First-principles data

| Formula | System | Theory | Remark | Solution energy E_sol referenced to C-type Gd₂O₃ and monoclinic HfO₂ [eV per Gd] | Vacuum-level offset relative to its undoped value (high-E_vac face minus low-E_vac face, labelled prior to doping) [eV] |
|---|---|---|---|---|---|
| substrate-free Hf₀.₅Zr₀.₅O₂ film 6 cation layers thick, cut parallel to the (001) plane of the monoclinic P21/c crystal | 2×1 cell with Hf and Zr in alternating planes, unpassivated surfaces, 2 Gd replacing Hf and 1 O vacancy per 53-Å² cell, dopants in cation layer 2 counted from the side with the lower vacuum level before doping | PBEsol on r2SCAN+rVV10 geometries | not checked against measurements; includes a lasting rearrangement of the host | 0.504 | 0.53 |